Simulation summary

Calculations on the Ag–Bi antisite pair in tetragonal AgBiCr4O14 [I4, No. 79] (charge: 0) with r²SCAN yield an energy to exchange two nearby atoms of 0.25 eV.
Calculations on the (-212) triclinic Ge7Si25 surface [P1, No. 1] (top layer Ge2Si14, then Ge5Si11, from the bulk band edges) with HSE yield an ionization energy of 5.21 eV.